DFT results

BiAlO3 [Pcca, #54] by HSE06 → formation energy -2.10 eV per atom
RhSbO4 [I41md, #109] by r2SCAN → formation energy -1.30 eV per atom
Nd2Ta3Si4 [P21/c] by r2SCAN → formation energy -0.71 eV per atom
Pd3S2 [R32, #155] by r2SCAN → formation energy -0.28 eV per atom
BiNiO(AsO4) [P-1] by r2SCAN → formation energy -1.37 eV per atom
AuAsSe [Pca21, #29] by r2SCAN+D4 → formation energy -0.10 eV per atom
Pr4N3 [R-3m] by r2SCAN → formation energy -1.32 eV per atom
ScMo2O6 [P42/mnm, #136], nonmagnetic calculation by r2SCAN → formation energy -2.51 eV per atom
Li2ZnSiTe4 [I-42m] by HSE06 → formation energy -0.63 eV per atom
Y5GeS4 [I4/m, #87] by r2SCAN → formation energy -2.08 eV per atom
InSb3Te6 [R3m, #160] by HSE06+D3 → formation energy -0.18 eV per atom
Ag2HgSiTe2Se2 [C2] by HSEsol → formation energy -0.26 eV per atom
Ti2Sn3 [P4/m, #83] by PBEsol → formation energy -0.18 eV per atom
Ca3ErPd4 [P4/mmm, #123] by r2SCAN → formation energy -0.76 eV per atom
SrGa2As2O7 [R32, #155] by HSE06 → formation energy -1.91 eV per atom
florenskyite (TiFeP) by r2SCAN → formation energy -0.98 eV per atom